Calculated properties

Be19N12S (P6_3/mmc) by diffusion Monte Carlo on cohesion (with LDA's fixed nodes, against r2SCAN) → diffusion Monte Carlo correction to the cohesive energy -0.25 eV atom⁻¹
Be4Te5Zn (C2) by r2SCAN+rVV10 → ΔE_f -0.47 eV atom⁻¹